DFT results

Within Boltzmann equation in r²SCAN, with Be's mass set to 65.4, tetragonal BeZn3S4 in I-42m, No. 121 (temperature: 300, grain: 20, mass of: Be, mass: 65.4) is found to have a mean lattice thermal conductivity in grains of 20 nm at 300 K by the Boltzmann equation in r2SCAN, with one element's mass changed of 3.49 W/(m K).
Within Boltzmann equation in r²SCAN, with Al's mass set to 69.7, orthorhombic AlGa2N3 in Cmc21, No. 36 (temperature: 300, grain: 20, mass of: Al, mass: 69.7) is found to have a mean lattice thermal conductivity in grains of 20 nm at 300 K by the Boltzmann equation in r2SCAN, with one element's mass changed of 18.28 W/(m K).
Zn2PN3 in Cmc21 (temperature: 300, grain: 20, mass of: Zn, mass: 24.3) was studied in Boltzmann equation in r²SCAN, with Zn's mass set to 24.3, where its mean lattice thermal conductivity in grains of 20 nm at 300 K by the Boltzmann equation in r2SCAN, with one element's mass changed equals 7.51 W/(m K).
Within Boltzmann equation in r²SCAN, with S's mass set to 21.4, Mg3ZnS4 in Pmn21 (temperature: 300, grain: 20, mass of: S, mass: 21.4) is found to have a mean lattice thermal conductivity in grains of 20 nm at 300 K by the Boltzmann equation in r2SCAN, with one element's mass changed of 3.57 W/(m K).
Within Boltzmann equation in r²SCAN, with Hf's mass set to 122, NdHfSbO6 in P312 (temperature: 300, grain: 20, mass of: Hf, mass: 122.0) is found to have a mean lattice thermal conductivity in grains of 20 nm at 300 K by the Boltzmann equation in r2SCAN, with one element's mass changed of 3.01 W/(m K).
Within Boltzmann equation in r²SCAN, with K's mass set to 133, monoclinic BiKO2 in C2/c, No. 15 (temperature: 300, grain: 20, mass of: K, mass: 133.0) is found to have a mean lattice thermal conductivity in grains of 20 nm at 300 K by the Boltzmann equation in r2SCAN, with one element's mass changed of 1.22 W/(m K).
Within Boltzmann equation in r²SCAN, with Sc's mass set to 114.8, monoclinic scandium disilicate (Sc2Si2O7) in P21/c, No. 14 (temperature: 300, grain: 20, mass of: Sc, mass: 114.8) is found to have a mean lattice thermal conductivity in grains of 20 nm at 300 K by the Boltzmann equation in r2SCAN, with one element's mass changed of 2.64 W/(m K).
Within Boltzmann equation in r²SCAN, with Zr's mass set to 178.5, rhombohedral Zr7Ba2O16 in R-3, No. 148 (temperature: 300, grain: 20, mass of: Zr, mass: 178.5) is found to have a mean lattice thermal conductivity in grains of 20 nm at 300 K by the Boltzmann equation in r2SCAN, with one element's mass changed of 2.37 W/(m K).
chalcopyrite copper aluminum sulfide in I-42d, No. 122 (temperature: 300, grain: 20, mass of: Cu, mass: 24.3) was studied in Boltzmann equation in r²SCAN, with Cu's mass set to 24.3, where its mean lattice thermal conductivity in grains of 20 nm at 300 K by the Boltzmann equation in r2SCAN, with one element's mass changed equals 2.90 W/(m K).
Within Boltzmann equation in r²SCAN, with Ag's mass set to 197, triclinic CdAgO2 in P-1, No. 2 (temperature: 300, grain: 20, mass of: Ag, mass: 197.0) is found to have a mean lattice thermal conductivity in grains of 20 nm at 300 K by the Boltzmann equation in r2SCAN, with one element's mass changed of 2.61 W/(m K).
rhombohedral ordered ZnTe0.25S0.75 in R3m, No. 160 (temperature: 300, grain: 20, mass of: Te, mass: 65.0) was studied in Boltzmann equation in r²SCAN+rVV10, with Te's mass set to 65, where its mean lattice thermal conductivity in grains of 20 nm at 300 K by the Boltzmann equation in r2SCAN, with one element's mass changed equals 2.88 W/(m K).
wolframite InTaO4 in P2/c (temperature: 300, grain: 20, mass of: Ta, mass: 114.8) was studied in Boltzmann equation in r²SCAN, with Ta's mass set to 114.8, where its mean lattice thermal conductivity in grains of 20 nm at 300 K by the Boltzmann equation in r2SCAN, with one element's mass changed equals 4.82 W/(m K).